At the PET-OMAD-S (machine-learned potential) level, SrCu₄Sb₄ in I4/m shows a Voigt–Reuss–Hill shear modulus of 19.32 GPa, a polycrystalline Young's modulus (Hill) of 52.07 GPa, an elastic modulus C11 of 93.36 GPa, an elastic modulus C12 of 29.19 GPa, an elastic modulus C13 of 42.18 GPa and an elastic modulus C33 of 101.4 GPa.

At the PET-OMat-S (machine-learned potential) level, NbWMo6 in P4/mmm shows a Voigt–Reuss–Hill shear modulus of 107.7 GPa, a polycrystalline Young's modulus (Hill) of 281.6 GPa, an elastic modulus C11 of 382.3 GPa, an elastic modulus C12 of 201.1 GPa, an elastic modulus C13 of 151.4 GPa and an elastic modulus C33 of 428.9 GPa.

According to PET-OMat-S (machine-learned potential), TiV2CrN4 in R3m has a Voigt–Reuss–Hill shear modulus of 123.2 GPa, a polycrystalline Young's modulus (Hill) of 319.7 GPa, an elastic modulus C11 of 426.2 GPa, an elastic modulus C12 of 167.0 GPa, an elastic modulus C13 of 212.1 GPa and an elastic modulus C33 of 337.1 GPa.

According to SevenNet-0 (machine-learned potential), LuRu₂GeSi in I4mm has a Voigt–Reuss–Hill shear modulus of 37.81 GPa, a polycrystalline Young's modulus (Hill) of 104.5 GPa, an elastic modulus C11 of 208.9 GPa, an elastic modulus C12 of 115.2 GPa, an elastic modulus C13 of 116.5 GPa and an elastic modulus C33 of 212.8 GPa.